Computed values

At the DFT (r2SCAN) level, Ni substituting for Co (8-fold site) in MnCo3Ga4 (P4/mmm) (1 in 12) (remark: doubtful) shows an electronic density of states near the Fermi level (within about 0.4 eV) of 0.402 states/eV per atom, a spin polarization near the Fermi level of -7.58 %, a net μ_spin per cell of 8.75 Bohr magnetons and a highest spin moment of any atom of 3.296 Bohr magnetons.
At the DFT (r2SCAN) level, orthorhombic MoTi (Pmmn, No. 59) shows an electronic density of states near the Fermi level (within about 0.4 eV) of 0.950 states/eV per atom.
At the DFT (PBEsol) level, a (110)-oriented tetragonal Cu₃NiSc₄ surface (P4/mmm, No. 123) (6.7 Å thick film) shows a surface formation energy of 1.5 J/m2.
According to DFT (r2SCAN), a (001)-oriented tetragonal VLaO₄ surface (I4₁/a, No. 88) (8.9 Å thick film) has an electron affinity χ of 3.7 eV.
According to PBEsol+DMFT, the neutral point defect v_Hf in cubic Co₄HfSc (F4̄3m, No. 216) (24-atom supercell) has a largest long-lived d-shell local moment in the paramagnetic state of 0.384 Bohr magnetons and a maximum short-time (τ = 0) d-shell moment of 1.495 Bohr magnetons.
According to EV93, a (010)-oriented orthorhombic Cd₃Se₂Te surface (Imm2, No. 44) (6.6 Å thick film) has a computed direct gap E_g,dir of 1.515 eV.
At the DFT (r2SCAN) level, the point defect Hf_Ti in tetragonal Al₃RhRu₃Ti (P4mm, No. 99) (on 1 of 4 sublattice sites) shows an electronic density of states near the Fermi level (within about 0.4 eV) of 0.509 states/eV per atom.
According to v2-sregTM, tetragonal AuCuMg₈O₁₀ (P4/m, No. 83) has an electronic density of states near the Fermi level (within about 0.4 eV) of 0.296 states/eV per atom.
At the HISS level, a (112̄0)-oriented hexagonal Ca₂NCl surface (P6₃/mmc, No. 194) (5.4 Å thick film) shows a computed VBM–CBM gap of 1.8 eV.
At the PBE0-1/3 level, perovskite SnCaO₃ shows a computed max. energy gap near E_F of 5.769 eV and a computed HOMO-LUMO energy gap ΔE_HL of 5.769 eV. In the lab, it shows a band gap of 4.4 eV (orthorhombic perovskite).
At the DFT (LDA) level, the point defect Al_In (site 1 of 2) in hexagonal InAg₂ (P6̄2m, No. 189) (on 1 of 9 sublattice sites) (remark: doubtful: it includes the strain energy of another functional's geometry) shows a substitution energy E_sub of -0.3 eV.
At the hybrid DFT (HSE06) level, Sc2Cu4AlGa5 (Cmmm) shows an atomic volume of 16 Å3/atom.
At the DFT (PBEsol) level, a (110)-oriented tetragonal AgNiTi surface (I4mm, No. 107) (11.2 Å thick film) shows a surface formation energy of 1.8 J/m2.
At the HSE12s level, tetragonal Ga₄Zn₃PtCa₂ (P4̄m2, No. 115) (remark: doubtful) shows an electronic density of states near the Fermi level (within about 0.4 eV) of 0.328 states/eV per atom.
At the N12 level, a neutral Nb vacancy (next to 5 Nb and 3 Rh) in Nb4Rh (R-3m) (35-atom cell) shows an electronic density of states near the Fermi level (within about 0.4 eV) of 0.976 states/eV per atom.
According to DFT (r2SCAN), a (001) film of NbTi₂Ge₆ (~14 Å slab cut parallel to {0001} of the hexagonal parent structure, with Zr occupying the outermost Ti sites) has an electron work function of 3.5 eV.
According to DFT (r2SCAN), Ga substituting for Si in Zr2MoSi2 (P4/mbm) (1 in 12) has a cell length a of 6.736 Å, a lattice parameter c of 3.789 Å, an average bond length at the dopant site (9 nearest neighbors) of 2.717 Å and a per-atom volume change ΔV/V_0 of 0.414 %.
At the r²SCAN+SOC level, a (100)-oriented tetragonal Ir₂LaGeP surface (P4/nmm, No. 129) (6.2 Å thick film) shows an electronic density of states near the Fermi level (within about 0.2 eV) of 0.590 states/eV per atom.
At the r²SCAN+D3(BJ)-ATM level, a (010)-oriented orthorhombic ordered Sc₀.₆Ga₀.₂Al₀.₂N surface (Imm2, No. 44) (6.6 Å thick film) shows a surface formation energy of 1.4 J/m2.
According to hybrid DFT (HSE06), the neutral point defect Sᵢ in B1 NpS (32-atom supercell) has a net μ_spin per cell of 63.65 Bohr magnetons and a highest spin moment of any atom of 3.482 Bohr magnetons.
At the MACE-MPA-0 (machine-learned potential) level, Rb4NiO4 (C2/m) shows an atomic volume of 22 Å3/atom.
At the DFT (PBEsol) level, a (101̄0)-oriented hexagonal SnCo₃Ta₂ surface (P6₃/mmc, No. 194) (12.9 Å thick film) shows an electronic density of states near the Fermi level (within about 0.2 eV) of 1.287 states/eV per atom.
According to hybrid DFT (HSE06), monoclinic ordered LaZnSi₀.₅Ge₀.₅ (C2/m, No. 12) has an electronic density of states near the Fermi level (within about 0.4 eV) of 0.506 states/eV per atom and a mixing enthalpy with respect to P63/mmc LaZnSi and P63/mmc LaZnGe of -0.465 meV atom⁻¹.
According to DFT (PBEsol), tetragonal Pd₃Ta₂ (I4/mmm, No. 139) has a bulk modulus B_0 of 217 GPa.
According to hybrid DFT (HSE06), the point defect Co_Pt (site 3 of 4) in monoclinic Pd₃Pt₄TiSi₈ (Pm, No. 6) (on 1 of 8 sublattice sites) has an electronic density of states near the Fermi level (within about 0.4 eV) of 0.268 states/eV per atom.
According to DFT (PBEsol), In2Al5P3Sb4 (R3m) has a Voigt–Reuss–Hill shear modulus of 28.79 GPa, a VRH Young's modulus of 74.22 GPa, a stiffness matrix element C11 of 100.2 GPa, a stiffness matrix element C12 of 40.01 GPa and a stiffness matrix element C13 of 32.81 GPa.
At the DFT (PBEsol) level, the point defect N_S in triclinic SnCrS₂ (P1̄, No. 2) (on 1 of 16 sublattice sites) shows a cell length a of 3.231 Å, a unit cell dimension b of 3.210 Å, a lattice parameter c of 8.353 Å, an average bond length at the dopant site (3 nearest neighbors) of 1.918 Å and a per-atom volume change ΔV/V_0 of -6.199 %.
At the r²SCAN+D3(BJ) level, TiBr2I (Cmcm) (remark: doubtful: it includes the strain energy of another functional's geometry) shows a heat of formation of -1.5 eV/atom.
At the BEEF-vdW level, the point defect Si_In in alpha′-InAg₃ (on 1 of 8 sublattice sites) (remark: doubtful) shows an electronic density of states near the Fermi level (within about 0.4 eV) of 0.348 states/eV per atom.
According to DFT (PBEsol), a neutral H interstitial in Fe9PtPdNi (Amm2) (24-atom cell, from the pure elements) has an E_form of -0.1 eV.
At the PET-OMat-S (machine-learned potential) level, a (110)-oriented tetragonal ScLa₄Mg₃ surface (P4/mmm, No. 123) (13.7 Å thick film) shows a surface formation energy of 0.7 J/m2.
At the rMS-RPBEl level, the point defect Pt_Ir in hexagonal Al₃Ir (P6₃/mmc, No. 194) (5.56% Pt doping) shows an electronic density of states near the Fermi level (within about 0.4 eV) of 0.235 states/eV per atom.